Computed values

ordered Hf0.25Zr0.75Si2 (space group Amm2) was studied in PET-OMAD-S (machine-learned potential), where its lowest optical phonon at the zone centre (negative if imaginary) equals 136.2 cm⁻¹. Within DFT-r2SCAN, BaLiTeF (space group P4/nmm) (-0.8% biaxial strain in the (110) plane) is found to have a volume of 25 Å³/atom. AlBN2 (space group P3m1) (biaxially strained by -1.2% in the (0001) plane) was studied in HSE06@PBE, where its calculated band gap equals 5.4 eV. Within PET-OMat-S (machine-learned potential), pyrophanite (MnTiO3) (space group R-3) (-4.5% biaxial strain in the (0001) plane, other dimensions held) is found to have an energy relative to the unstrained cell of 66.33 meV/atom and a mean in-plane stress, positive in tension of -22.90 GPa.